First-principles data

KIrCl4F2 [C2/c] by DFT (r2SCAN) -> largest atomic moment 0.81 μB, magnetisation 0.00 T, lead of parallel spins over the best other order -7.9 meV per magnetic atom
barium rhodate [Pm-3m] by DFT (PBEsol) -> largest atomic moment 0.59 μB, magnetisation 0.22 T, size of the spin polarisation at Fermi level 48 %, lead of parallel spins over the best other order 13 meV per magnetic atom
potassium lithium manganese sulfide KLi2MnS4 [I-42m] by DFT (PBE) -> largest atomic moment 1.66 μB, magnetisation 0.00 T, lead of parallel spins over the best other order -8.4 meV per magnetic atom
barium tantalum molybdenum oxide Ba2TaMoO6 [R-3m] by DFT (r2SCAN) -> largest atomic moment 1.34 μB, magnetisation 0.00 T, lead of parallel spins over the best other order -312 meV per magnetic atom
As1 Mn1 O6 V1 [P312] by r2SCAN+U -> largest atomic moment 4.26 μB, magnetisation 0.62 T, lead of parallel spins over the best other order 2 meV per magnetic atom
NpRu intermetallic [Pm-3m] by DFT (PBE) -> largest atomic moment 3.17 μB, magnetisation 0.95 T, size of the spin polarisation at Fermi level 59 %, lead of parallel spins over the best other order 59 meV per magnetic atom
calcium titanium fluoride CaTiF5 [C2/c] by DFT (PBE) -> largest atomic moment 0.68 μB, magnetisation 0.11 T, lead of parallel spins over the best other order 0.0 meV per magnetic atom
B2 Mo1 O6 Y1 [R-3] by r2SCAN+U -> largest atomic moment 1.83 μB, magnetisation 0.00 T, lead of parallel spins over the best other order -1 meV per magnetic atom
CuF3 [R-3c] by hybrid DFT (HSE06) -> largest atomic moment 1.28 μB, magnetisation 0.00 T, lead of parallel spins over the best other order -135 meV per magnetic atom
zinc manganese iron oxide ZnMn4Fe2O7 [C2/m] by r2SCAN+U -> largest atomic moment 4.20 μB, lead of parallel spins over the best other order -56 meV per magnetic atom
Mn(OH)3·H2O [Pc] by r2SCAN+rVV10 -> largest atomic moment 3.29 μB, magnetisation 0.00 T, lead of parallel spins over the best other order -3 meV per magnetic atom
lanthanum cerium lutetium oxide LaCeLu2O6 [Pmc2_1] by r2SCAN+U (remark: the magnetic order is undecided) -> largest atomic moment 0.94 μB, magnetisation 0.08 T, lead of parallel spins over the best other order 0.0 meV per magnetic atom
lead manganese tungstate [Pnma] by r2SCAN+U -> largest atomic moment 4.19 μB, magnetisation 0.00 T, lead of parallel spins over the best other order -4 meV per magnetic atom
Fe1 Li1 O10 Se4 [Pnc2] by r2SCAN+U -> largest atomic moment 4.03 μB, magnetisation 0.00 T, lead of parallel spins over the best other order -10 meV per magnetic atom
Cr1 S1 Sb1 [P2_13] by r2SCAN+rVV10 -> largest atomic moment 2.89 μB, magnetisation 0.59 T, lead of parallel spins over the best other order 39 meV per magnetic atom
Fe2CoNi intermetallic [Pm-3m] by DFT (r2SCAN) -> largest atomic moment 3.10 μB, magnetisation 2.20 T, size of the spin polarisation at Fermi level 75 %, lead of parallel spins over the best other order 173 meV per magnetic atom
Eu2GdGaS5 [P-1] by DFT (PBE) -> largest atomic moment 6.80 μB, magnetisation 0.37 T, size of the spin polarisation at Fermi level 77 %, lead of parallel spins over the best other order -12 meV per magnetic atom
titanium iron arsenide TiFe2As [I4/mmm] by DFT (PBE) -> largest atomic moment 0.95 μB, magnetisation 0.00 T, size of the spin polarisation at Fermi level 0.0 %, lead of parallel spins over the best other order -22.3 meV per magnetic atom
scandium iron iridium boride Sc2FeIr5B2 [P4/mbm] by DFT (PBE) -> largest atomic moment 3.12 μB, magnetisation 0.37 T, size of the spin polarisation at Fermi level 19 %, lead of parallel spins over the best other order 4 meV per magnetic atom
CeGd2Au2 intermetallic [Pbam] by DFT (r2SCAN) -> largest atomic moment 7.21 μB, magnetisation 0.00 T, size of the spin polarisation at Fermi level 0.0 %, lead of parallel spins over the best other order -5 meV per magnetic atom
NaVF3 [Fddd] by r2SCAN+rVV10 -> largest atomic moment 2.24 μB, magnetisation 0.00 T, lead of parallel spins over the best other order -24.4 meV per magnetic atom
strontium vanadium oxide Sr2VO4 [I4/mmm] by r2SCAN+U -> largest atomic moment 0.77 μB, magnetisation 0.00 T, lead of parallel spins over the best other order -9 meV per magnetic atom
rubidium mercury nickel chloride Rb2HgNiCl6 [P-3m1] by r2SCAN+rVV10 -> largest atomic moment 1.60 μB, magnetisation 0.00 T, lead of parallel spins over the best other order -4 meV per magnetic atom
Li2LaNiO4 [I-42m] by r2SCAN+U -> largest atomic moment 1.92 μB, magnetisation 0.38 T, lead of parallel spins over the best other order 8 meV per magnetic atom